DFT results

- zinc-blende GeC (F-43m), carriers: both: PBEsol, with HSE06's band energies ambipolar carrier mobility 537 cm²/Vs
- zincblende boron phosphide (F-43m), carriers: both: PBEsol, with HSE06's band energies ambipolar carrier mobility 1336 cm²/Vs